DFT results

CuInGa4Se8 (P-42m), neutral Ga_i defect, pure-element reservoirs, 28-atom supercell by DFT (PBEsol) -> formation energy 1.94 eV
Y5Ir2Pb (Fmmm), neutral V_Y defect (site 2 of 3), pure-element reservoirs, 32-atom supercell by hybrid DFT (HSE06) (remark: doubtful: it includes the strain energy of another functional's geometry) -> formation energy 2.43 eV
Al7P2As5 (Imm2), neutral P vacancy, 28-atom cell, from the pure elements by r2SCAN+D4 -> formation energy 4.57 eV
RuPtAl4 (R-3m), neutral Ru-on-Al antisite (10-fold site), 24-atom cell, from the pure elements by hybrid DFT (HSE06) (remark: doubtful: it includes the strain energy of another functional's geometry) -> formation energy 1.83 eV
Ca2Au3Zn6 (P31m), neutral V_Zn defect (7-fold site), pure-element reservoirs, 33-atom supercell by PET-OMAD-S (machine-learned potential) -> formation energy 1.08 eV
InBi4Se7 (P-3m1), neutral V_Se defect (site 2 of 4), pure-element reservoirs, 36-atom supercell by PBEsol+D3(BJ) (remark: doubtful: it includes the strain energy of another functional's geometry) -> formation energy 1.46 eV
Ga6P2AsSb3 (P1), neutral P vacancy (site 2 of 2), 24-atom cell, from the pure elements by PET-MAD-S 1.6+D3(BJ) (machine-learned potential) -> formation energy 3.25 eV
Y2IrNi3 (R-3m), neutral Ni-on-Y antisite, 24-atom cell, from the pure elements by SevenNet-0 (machine-learned potential) -> formation energy 1.41 eV